| formula | space group | system | method | remark | result |
|---|---|---|---|---|---|
| monoclinic MgNb2O6 | P21/c | - | PBEsol | - | hole mass (harmonic mean over directions) 3.329 m_e; energy relative to the Pbcn order 36.99 meV/atom |
| NiCu7 | Fm-3m | - | GFN1-xTB (tight binding) | - | volume 13.6 Å³/atom |
| monoclinic HfPtS4 | P2/m | - | GLLB-SC | - | hole mass (harmonic mean over directions) 0.570 m_e |
| monoclinic Cd2SSe | Pm | -1.5% uniaxial strain along [100] | PET-MAD-S 1.6 (machine-learned potential) | - | energy relative to the unstrained cell 0.856 meV/atom; uniaxial stress, positive in tension -0.666 GPa |
| tetragonal Ba2PbTiO6 | P4mm | - | r2SCAN | - | elastic constant C33 165.6 GPa; elastic constant C44 79.49 GPa |
| monoclinic Bi2RuFeO6 | C2/m | - | r2SCAN | - | energy of formation -1.14 eV/atom |
| 6H-SiC | P63mc | started as P63mc (form 2) | non-SCC DFTB (tight binding) | - | energy relative to the R3m structure -1.79 meV/atom |
| Sb4Bi3Br3 | C2/m | at 1 GPa | PBE | doubtful | density of states within about 0.2 eV of the Fermi level 0.449 states/eV per atom |